Calculations on an In atom (bonded to 6 O; 2.68 Å from the defect) at interstitial H (charge +1; as a hydroxyl; nearest metals In at 2.6 Å, In at 2.7 Å, In at 2.7 Å, Zn at 2.7 Å and Zn at 3.6 Å) in amorphous InGaZnO4 of low density (5.24 g/cm³) with HSE06 on r²SCAN geometries (remark: such values missed their lab check, which had only other elements; a learned potential made the glass) yield a QCC C_Q for In-115 of -50 MHz.